{"formula": "Li₂PtSb", "sg": "F-43m", "xc": "DFT-r2SCAN", "formation energy [eV per atom]": -0.73}
{"formula": "Nb8W", "sg": "I4/mmm", "xc": "DFT-r2SCAN", "formation energy [eV per atom]": -0.01}
{"formula": "Pt5Cd", "sg": "Cmmm", "xc": "r2SCAN+rVV10", "formation energy [eV per atom]": -0.17}
{"formula": "double perovskite Ba₂DySbO₆", "xc": "DFT-r2SCAN", "formation energy [eV per atom]": -2.96}
{"formula": "YVO₃", "sg": "Pnma", "xc": "r2SCAN+U", "formation energy [eV per atom]": -3.29}
{"formula": "Ta₆NbW₃", "sg": "P4/mmm", "xc": "DFT-r2SCAN", "formation energy [eV per atom]": -0.06}
{"formula": "ordered ScSe₀.₇₅S₀.₂₅", "sg": "Pm-3m", "case": "without spin polarization", "xc": "r2SCAN+rVV10", "formation energy [eV per atom]": -1.89}
{"formula": "LiCd₂GaTe₄", "sg": "I-4", "xc": "r2SCAN+rVV10", "formation energy [eV per atom]": -0.61}
{"formula": "rock-salt SrS", "sg": "Fm-3m", "case": "no spin", "lab value": "SrS (Fm-3m): formation enthalpy = -452.3 kJ/mol (298 K)", "xc": "DFT-r2SCAN", "formation energy [eV per atom]": -2.47}
{"formula": "V2Ru3Ge2", "sg": "R3m", "xc": "DFT-r2SCAN", "formation energy [eV per atom]": -0.41}
{"formula": "La₄PtSe₃", "sg": "Cmmm", "xc": "r2SCAN+rVV10", "formation energy [eV per atom]": -1.99}
{"formula": "Ag₄GaIr₃(SO₄)₈", "sg": "C2/m", "xc": "DFT-HSE06", "formation energy [eV per atom]": -1.14}